First-principles data

formula  symmetry  system  functional  result
LuAuSi  P6̄m2  -  r²SCAN+D4  D(E) averaged from about 0.2 eV below to about 0.2 eV above EF 0.215 states/eV per atom
Ba₅In  P4/mmm  -  PBEsol  D(E) averaged from about 0.2 eV below to about 0.2 eV above EF 1.500 states/eV per atom; modulus of rigidity (Hill average) 6.90 GPa; Young's modulus (Voigt–Reuss–Hill average) 16.95 GPa; C11 24.12 GPa; C12 3.23 GPa; C13 7.57 GPa
ReNiZn₄Cd₂  P4/mmm  -  WC  D(E) averaged from about 0.2 eV below to about 0.2 eV above EF 0.413 states/eV per atom
Mg₂ScMoO₆  C2/m  -  LDA  D(E) averaged from about 0.2 eV below to about 0.2 eV above EF 0.368 states/eV per atom
BiZnSbO  P4/nmm  in the unit cell of YZnSbO  WC  D(E) averaged from about 0.2 eV below to about 0.2 eV above EF 0.161 states/eV per atom
MgTlO₆Br  P312  in the unit cell of MgTlO₆I  SCAN  D(E) averaged from about 0.2 eV below to about 0.2 eV above EF 0.478 states/eV per atom
FePd2Ni  P2/m  at 8 GPa  vdW-DF-C09  D(E) averaged from about 0.2 eV below to about 0.2 eV above EF 0.959 states/eV per atom; Fermi velocity averaged over the Fermi surface 3.039 10⁵ m/s; spin polarisation near the Fermi level -69.90 %; largest local spin magnetic moment μ_spin 2.938 Bohr magnetons
Nb₅Co₂  I4/mmm  -  r2SCAN  D(E) averaged from about 0.2 eV below to about 0.2 eV above EF 1.161 states/eV per atom; modulus of rigidity (Hill average) 32.80 GPa; Young's modulus (Voigt–Reuss–Hill average) 93.02 GPa; C11 254.1 GPa; C12 163.2 GPa; C13 148.5 GPa